First-principles data

compound & space group & theory & density of states within about 0.4 eV of the Fermi level [states/eV per atom] \\
\hline
BaNiSi & P4/nmm & DFT-PBEsol & 0.753 \\